Simulation summary

transition-state theory on r2SCAN+rVV10 predicts that (cyclopentadienyl)tris(dimethylamido)hafnium adsorbed on a full inhibitor layer of butanoic acid (bound by nPrCOOH + OH* → C4H7O2* + H2O; 3.4 per nm²) on a-SiO2 with a surface OH coverage of 4.1 per nm² (at a gas pressure of 10 Pa, in a 1.45 nm² simulation cell) (remark: not checked against measurements; one patch of a glass that a learned potential made; the slab has a lower form; with estimated vibrations) has a log10 of the equilibrium fractional coverage by the intact molecule, ignoring reactions (250 °C) of -8.0. r²SCAN predicts that an O atom (bonded to 2 In and 2 Ga at 1.96 to 2.17 Å) in amorphous InGaZnO4 (defect-free, quenched sample 7) (remark: such values missed their lab check; a learned potential made the glass) has a quadrupole coupling C_Q of ¹⁷O of 1.35 MHz and a field-gradient asymmetry η of 0.34.